First-principles data

Within r2SCAN+rVV10, TlPuSe₂ (P6₃/mmc) is found to have a distance to the next valence band of its spin of 0.53 eV.